- t-Hf0.5Zr0.5O2 (110) slab in vacuum (P42/nmc, 2 cation layers), indexed using lattice parameters 3.6, 3.6 and 5.2 Å, alternating planes of hafnium and zirconium, uptake of 2 H2O per 26 Å² cell on each face: r2SCAN+rVV10 (remark: not checked against measurements) d_1,2 (cation layers numbered from the surface, mean of both surfaces) 2.551 Å
- unsupported 2-cation-layer (100) slab cleaved from ferroelectric o-HfO2 (Pca21), top and bottom surfaces each with 2 adsorbed H2O per 25 Å² cell, polar direction c: r2SCAN+rVV10 (remark: not checked against measurements) d_1,2 (cation layers numbered from the surface, mean of both surfaces) 2.662 Å
- unsupported 5-cation-layer (111) slab cleaved from ferroelectric o-ZrO2 (Pca21), polar axis along c, N substituted for O on the positive face and F for O on the negative face, 1 of each per 46 Å² cell: r2SCAN+rVV10 (remark: not checked against measurements) out-of-plane distance between metal-ion layers 1 and 2, numbered from the positively poled face 2.933 Å, out-of-plane distance between metal-ion layers 2 and 3, numbered from the positively poled face 2.970 Å, out-of-plane distance between metal-ion layers 3 and 4, numbered from the positively poled face 2.972 Å, out-of-plane distance between metal-ion layers 4 and 5, numbered from the positively poled face 2.954 Å
- a free-standing (100) film of 8 cation layers cut from anatase (I41/amd) TiO2, 2×1 cell, with 2 × (O replaced by 2 F) on each face per 72 Å² cell: r2SCAN+rVV10 (remark: not checked against measurements) d_1,2 (cation layers numbered from the surface, mean of both surfaces) 1.844 Å, d_2,3 (cation layers numbered from the surface, mean of both surfaces) 1.949 Å, d_3,4 (cation layers numbered from the surface, mean of both surfaces) 1.857 Å, d_4,5 (cation layers numbered from the surface, mean of both surfaces) 1.923 Å